Computed values

Task: estimate the AM05 result for cubic Ni-Cu compound NiCu2 [Fm-3m].
Answer: volume 13 Å³ per atom

Q: What does GGA-PBEsol give for orthorhombic tantalum niobium oxide TaNbO5 [Pmn21]?
A: The volume is 14 Å³ per atom.